DFT results

one-shot HSE06 on r²SCAN+rVV10 orbitals and geometries predicts that a freestanding (010)-oriented HfO2 thin film 6 cation layers thick, cut from the ferroelectric orthorhombic Pca2_1 phase (polar axis ∥ c, double-sided NH3 adsorption at 2 per 26 Å² per face) (remark: this method missed its lab check; sensitive to the arrangement of H; the k-mesh can miss a band edge) has an E_vac − E_VBM(bulk) averaged over both surfaces of 5.28 eV.

one-shot HSE06 on r²SCAN+rVV10 orbitals and geometries gives a free-standing 4-cation-layer (0001) slab of hexagonal P-3m1 La2O3 (3 HF adsorbed per side per 53 Å², (2×2) surface unit cell, indices of the 3.9 × 3.9 × 6.1 Å bulk cell) (remark: not checked against measurements; the film left that phase as it relaxed, and what it became depends on the search; the phase may yet survive in DFT; sensitive to the arrangement of H; the k-mesh can miss a band edge) a VBM depth below the mean vacuum level of the two faces of 5.78 eV, a χ (mean of both faces) of 0.81 eV and a computed band gap Eg (counting any surface states) of 4.96 eV.

one-shot HSE06 on r²SCAN+rVV10 orbitals and geometries predicts that a slab model of the antipolar orthorhombic Pbca ZrO2 (001) surface (free-standing, 6 cation layers) (indexed on a 10.1 × 5.3 × 5.1 Å cell, bare, doped with 2 N for O and 1 O vacancy per 53 Å² cell, dopants in the second cation layer) (remark: not checked against measurements; includes a lasting rearrangement of the host; includes a move of the O vacancy to the surface; the k-mesh can miss a band edge) has an IP (surface near the dopants) of 8.03 eV, an IP (far surface) of 7.31 eV, an electron affinity (E_vac − EC), near-dopant face of 3.39 eV, an electron affinity (E_vac − EC), far face of 2.68 eV and a computed band gap Eg (counting any surface states) of 4.63 eV.

one-shot HSE06 on r²SCAN+rVV10 orbitals and geometries predicts that a free-standing (-111) slab of monoclinic (P21/c) ZrO2 with 6 cation layers (2 × H2O on each surface, 2 La replacing Zr with 1 O vacancy per 44 Å², dopants in cation layer 1) (remark: not checked against measurements; includes a lasting rearrangement of the host; sensitive to the arrangement of H; the k-mesh can miss a band edge) has an IP (surface near the dopants) of 7.03 eV, an IP (far surface) of 7.36 eV, an electron affinity (E_vac − EC), near-dopant face of 1.64 eV, an electron affinity (E_vac − EC), far face of 1.98 eV and a computed band gap Eg (counting any surface states) of 5.39 eV.